{"compound": "Cd₂Se₇O₁₆", "space_group": "P1, triclinic", "method": "DFT (r2SCAN)", "magnetic moment per atom [μB per atom]": 0.0}
{"compound": "TiNbRu₂", "space_group": "Fm3̄m, cubic", "method": "DFT (r2SCAN)", "magnetic moment per atom [μB per atom]": 0.0}
{"compound": "AlVO₃", "space_group": "R3c, rhombohedral", "method": "r2SCAN+U", "magnetic moment per atom [μB per atom]": 0.4}
{"compound": "AgAlSi₂As₂P₂", "space_group": "P4̄, tetragonal", "method": "DFT (r2SCAN)", "magnetic moment per atom [μB per atom]": 0.0}
{"compound": "LaZnGa₂AlP₄O", "space_group": "P3m1, trigonal", "method": "hybrid DFT (HSE06)", "magnetic moment per atom [μB per atom]": 0.0}
{"compound": "NSOF₇", "space_group": "P1, triclinic", "method": "rev-vdW-DF2", "magnetic moment per atom [μB per atom]": 0.0}
{"compound": "Tb₃O₄F", "space_group": "R3̄m, rhombohedral", "method": "DFT (r2SCAN)", "remark": "4f moments left out", "magnetic moment per atom [μB per atom]": 0.0}
{"compound": "Sr₂TiTa₂WO₁₂", "space_group": "P3, trigonal", "method": "hybrid DFT (HSE06)", "magnetic moment per atom [μB per atom]": 0.0}
{"compound": "Lu₃InO₆", "space_group": "Ia3̄, cubic", "method": "DFT (r2SCAN)", "magnetic moment per atom [μB per atom]": 0.0}
{"compound": "GeO₂", "space_group": "Pn3̄m, cubic", "method": "B3LYP", "magnetic moment per atom [μB per atom]": 0.0}
{"compound": "FeGa", "space_group": "P4/mmm, tetragonal", "method": "DFT (r2SCAN)", "magnetic moment per atom [μB per atom]": 0.0}
{"compound": "LaO(O₂)", "space_group": "Cmcm, orthorhombic", "method": "r2SCAN+rVV10", "magnetic moment per atom [μB per atom]": 0.0}
{"compound": "PtSi₂", "space_group": "Pnnm, orthorhombic", "method": "DFT (r2SCAN)", "magnetic moment per atom [μB per atom]": 0.0}
{"compound": "RuInGa₂", "space_group": "P2₁/c, monoclinic", "method": "r2SCAN+rVV10", "magnetic moment per atom [μB per atom]": 0.0}
{"compound": "ordered Ba₀.₅Ca₀.₅Tl₃", "space_group": "P4/mmm, tetragonal", "method": "DFT (r2SCAN)", "magnetic moment per atom [μB per atom]": 0.0}
{"compound": "YScH₂O₂", "space_group": "P4̄m2, tetragonal", "method": "DFT (r2SCAN)", "magnetic moment per atom [μB per atom]": 0.0}
{"compound": "SnP", "space_group": "R3m, rhombohedral", "method": "DFT (r2SCAN)", "magnetic moment per atom [μB per atom]": 0.0}
{"compound": "BaHg₃Ti₄O₁₂", "space_group": "Im3̄, cubic", "method": "r2SCANh", "magnetic moment per atom [μB per atom]": 0.0}
{"compound": "Cu₃O₄", "space_group": "Cmmm, orthorhombic", "method": "r2SCAN+U", "magnetic moment per atom [μB per atom]": 0.1}
{"compound": "Ta2GaC MAX phase", "space_group": "P63/mmc", "method": "DFT (r2SCAN)", "magnetic moment per atom [μB per atom]": 0.0}
{"compound": "HgGa₂", "space_group": "P3̄m1, trigonal", "method": "r2SCAN+rVV10", "magnetic moment per atom [μB per atom]": 0.0}
{"compound": "BaLaMgTaN₄", "space_group": "P2₁/c, monoclinic", "method": "DFT (r2SCAN)", "magnetic moment per atom [μB per atom]": 0.0}
{"compound": "Rb2BaGeTe4", "space_group": "I-42m", "method": "r2SCAN+rVV10", "magnetic moment per atom [μB per atom]": 0.0}
{"compound": "2H-LiNbSe₂", "space_group": "P6₃/mmc, hexagonal", "method": "hybrid DFT (HSE06)", "magnetic moment per atom [μB per atom]": 0.0}
{"compound": "CsBa₂Bi₂O₇", "space_group": "I4/mmm, tetragonal", "method": "DFT (PBEsol)", "magnetic moment per atom [μB per atom]": 0.0}
{"compound": "CoFeVO₄", "space_group": "P4₁, tetragonal", "method": "r2SCAN+U", "magnetic moment per atom [μB per atom]": 0.0}
{"compound": "CaMgSn₂O₆", "space_group": "R3, rhombohedral", "method": "DFT (r2SCAN)", "magnetic moment per atom [μB per atom]": 0.0}
{"compound": "Mg4Ga3Al", "space_group": "I4/mcm", "method": "DFT (r2SCAN)", "magnetic moment per atom [μB per atom]": 0.0}
{"compound": "Pr₂MgNiO₆", "space_group": "R3̄, rhombohedral", "method": "DFT (r2SCAN)", "remark": "4f moments left out", "magnetic moment per atom [μB per atom]": 0.0}
{"compound": "Cs₂Pd₃HfTe₆", "space_group": "R3̄m, rhombohedral", "method": "hybrid DFT (HSE06)", "magnetic moment per atom [μB per atom]": 0.0}
{"compound": "Ti₃Ta₃N₇", "space_group": "P1, triclinic", "method": "DFT (PBEsol)", "magnetic moment per atom [μB per atom]": 0.0}
{"compound": "ordered Ta₀.₅Nb₂.₅Sn", "space_group": "P4₂/mcm, tetragonal", "method": "DFT (r2SCAN)", "magnetic moment per atom [μB per atom]": 0.0}